Simulation summary

- low-density amorphous InGaZnO<sub>4</sub> (5.53 g/cm³), O atom (neighbours Ga at 1.89 Å (which has 4 O), Ga at 1.92 Å (5 O), Ga at 2.05 Å (5 O), Ga at 2.07 Å (6 O)), non-defective cell, melt-quench realization 7, spectrum broadened by 1 eV, photon energies calibrated using the experimental ZnO peak: LAK with a full core hole on r2SCAN geometries (remark: not checked against measurements; a learned potential made the glass) X-ray absorption cross-section σ at O K-edge peak 1 of 2 1.49 Mb, σ<sub>abs</sub> at O K-edge peak 2 of 2 0.80 Mb